Computed values

the scandium indium nitride Sc4In3N7 (space group R3) was studied in DFT-HSE06, where its calculated widest gap near the Fermi level equals 3.012 eV and its calculated gap between filled and empty levels equals 3.012 eV. Within PET-OMat-S (machine-learned potential), Ga2Ag4Mg2OF13 (space group Pm) (distant pair) (remark: doubtful: the cells may differ in a second way, such as a distortion that only some of them made, so their differences needn't come from the stated change) is found to have an interaction energy of the pair (negative for attraction) of 0.961 eV. Within HSE12, GeSi2 (space group P2/m) is found to have a calculated widest gap near the Fermi level of 1.281 eV and a calculated gap between filled and empty levels of 1.281 eV. Within DFT-HSE06, Cd3SnSSe3 (space group Fmm2) is found to have a calculated band gap of 0.00 eV.